First-principles data

When MnNi$_2$ [Immm] is calculated with r2SCAN, the mass density is 8.38 g/cm3, the energy relative to the most stable decomposition products is 105 meV atom⁻¹, the energy of cohesion is 4.31 eV/atom and the DOS at the Fermi level is 0.90 per eV per atom. We ran r2SCAN on Zr$_3$N$_2$ [Immm] and found that its mass density is 6.84 g/cm3, its energy of cohesion is 6.93 eV/atom and its DOS at the Fermi level is 0.387 per eV per atom. We ran r2SCAN on Zr10Sn7 [P-31m] and found that its mass density is 7.50 g/cm3, its energy relative to the most stable decomposition products is 4 meV atom⁻¹, its energy of cohesion is 5.33 eV/atom and its DOS at the Fermi level is 0.55 per eV per atom. When BaZnOSe [P6$_3$mc] is calculated with r2SCAN, the mass density is 5.37 g/cm3, the energy relative to the most stable decomposition products is 38 meV atom⁻¹ and the energy of cohesion is 4.19 eV/atom.